Simulation summary

According to DFT (r2SCAN), dilute-limit Zr incorporation in C40 niobium disilicide [P6_222] has an enthalpy of solution of Zr substituting for Nb of -1.41 eV, an E_sol(Zr_Nb) at the solubility limit of 0.56 eV, a Zr_Nb defect relaxation volume ΔV_rel of 5.4 Å³ and a Zr–vacancy binding energy for Zr on the Nb site of 0.11 eV.